Within r2SCAN, KLiO (#62) is found to have a NN Li–O separation of 1.86 Å and a NN K–O separation of 2.75 Å.